First-principles data

[PET-OMAD-S (machine-learned potential)] calcium hydride chloride (P63/mmc, hexagonal) (remark: without LO-TO splitting): highest-frequency Γ mode without LO–TO splitting = 1125 cm⁻¹